HSEsol gives the (110) facet of nantokite (ClCu) (13.4 Å film) (remark: doubtful: the cells may differ in a second way, such as a distortion that only some of them made, so their differences needn't come from the stated change) an E_vac − E_CBM of 3.81 eV.